Simulation summary

When CsF6KPt [P-31c, No. 163] is calculated with r2SCAN meta-GGA, the electrons per atom (filled shells, Cs 5p) is 6.0, the band centre from the valence band top (filled shells, Cs 5p) is -5.76 eV, the electrons per atom (filled shells, K 3p) is 6.0, the band centre from the valence band top (filled shells, K 3p) is -10.99 eV, the electrons per atom (filled shells, Pt 5d) is 7.4 and the band centre from the valence band top (filled shells, Pt 5d) is -2.94 eV. When Br8PbTcTl2 [P2/m, No. 10] is calculated with r²SCAN+rVV10, the electrons per atom (filled shells, Tc 4d) is 5.3, the band centre from the valence band top (filled shells, Tc 4d) is -3.12 eV, the electrons per atom (filled shells, Br 4p) is 5.3 and the band centre from the valence band top (filled shells, Br 4p) is -2.10 eV. When Ca2Ta2VO8 [C2/c] is calculated with r²SCAN+U, the electrons per atom (filled shells, Ta 5d) is 2.4, the band centre from the valence band top (filled shells, Ta 5d) is -6.09 eV, the electrons per atom (filled shells, V 3d) is 3.4, the band centre from the valence band top (filled shells, V 3d) is -0.80 eV, the electrons per atom (filled shells, O 2p) is 5.0 and the band centre from the valence band top (filled shells, O 2p) is -4.76 eV. When Be3Cd4O12SeSi3 [P-43n, No. 218] is calculated with r2SCAN meta-GGA, the electrons per atom (filled shells, Se 4p) is 5.1 and the band centre from the valence band top (filled shells, Se 4p) is -0.77 eV. When NiYZr2 [P4mm, No. 99] is calculated with r2SCAN meta-GGA, the electrons per atom (filled shells, Y 4d) is 2.2, the band centre from the Fermi level (filled shells, Y 4d) is -1.57 eV, the electrons per atom (filled shells, Zr 4d) is 3.1, the band centre from the Fermi level (filled shells, Zr 4d) is -1.47 eV, the electrons per atom (filled shells, Ni 3d) is 8.9 and the band centre from the Fermi level (filled shells, Ni 3d) is -2.01 eV. When CdNpO6Rh [P-31c, No. 163] is calculated with r2SCAN meta-GGA, the electrons per atom (filled shells, Cd 4d) is 9.9, the band centre from the valence band top (filled shells, Cd 4d) is -7.17 eV, the electrons per atom (filled shells, Rh 4d) is 6.9, the band centre from the valence band top (filled shells, Rh 4d) is -3.49 eV, the electrons per atom (filled shells, Np 6d) is 1.6 and the band centre from the valence band top (filled shells, Np 6d) is -4.54 eV. We ran r²SCAN+U on Cl6InTlU [P-31c, No. 163] and found that its electrons per atom (filled shells, Tl 6s) is 2.0, its band centre from the valence band top (filled shells, Tl 6s) is -4.04 eV, its electrons per atom (filled shells, Tl 6p) is 0.6, its electrons per atom (filled shells, In 5s) is 2.0, its band centre from the valence band top (filled shells, In 5s) is -2.05 eV and its electrons per atom (filled shells, In 5p) is 0.7. We ran r2SCAN meta-GGA on CFe2MnZn [P4/mmm, No. 123] and found that its electrons per atom (filled shells, Mn 3d) is 5.7, its band centre from the Fermi level (filled shells, Mn 3d) is -2.80 eV, its electrons per atom (filled shells, Fe 3d) is 6.7, its band centre from the Fermi level (filled shells, Fe 3d) is -2.78 eV, its electrons per atom (filled shells, Zn 3d) is 10 and its band centre from the Fermi level (filled shells, Zn 3d) is -7.36 eV. We ran r2SCAN meta-GGA on Ba5Ga2Sn5 [C2/m, No. 12] and found that its electrons per atom (filled shells, Sn 5s) is 1.6, its band centre from the Fermi level (filled shells, Sn 5s) is -6.78 eV, its electrons per atom (filled shells, Sn 5p) is 3.4 and its band centre from the Fermi level (filled shells, Sn 5p) is -1.51 eV. We ran r²SCAN+U+rVV10 on Cs2MnBr5 [P4/mmm] and found that its electrons per atom (filled shells, Cs 5p) is 6.0, its band centre from the valence band top (filled shells, Cs 5p) is -6.87 eV, its electrons per atom (filled shells, Mn 3d) is 5.1, its band centre from the valence band top (filled shells, Mn 3d) is -3.72 eV, its electrons per atom (filled shells, Br 4p) is 5.6 and its band centre from the valence band top (filled shells, Br 4p) is -1.53 eV. When Mn3Pd4Sn [I4/mmm, No. 139] is calculated with r2SCAN meta-GGA, the electrons per atom (filled shells, Sn 5p) is 3.0 and the band centre from the Fermi level (filled shells, Sn 5p) is -3.95 eV. When CoH4C6O3 [P-1, No. 2] is calculated with r²SCAN+rVV10, the electrons per atom (filled shells, O 2p) is 4.4 and the band centre from the valence band top (filled shells, O 2p) is -6.69 eV.